DFT results

With MS1, we obtain for Al2YBiO6 (Cm) (remark: doubtful: it includes the strain energy of another functional's geometry) an energy of mixing from AlBiO3 and AlYO3 in the C2/m structure of 38.12 meV/atom.